We ran DFT-r2SCAN on tetragonal Ti2CuH3 (space group I4/mmm, no. 139) (remark: the magnetic order is undecided) and found that its magnetic moment per atom is 0.00 μB per atom. We ran DFT-r2SCAN on orthorhombic ThBN (space group Cmcm, no. 63) and found that its decomposition energy ΔEd (compound minus competing phases) is 1 meV atom⁻¹ and its Fermi-level density of states is 0.27 per eV per atom.